xenon (Im-3m) by SCAN (remark: doubtful) → hole effective mass (harmonic mean over directions) 2.092 m0
KSbBr4 (C2/m) by r²SCAN → hole effective mass (harmonic mean over directions) 0.947 m0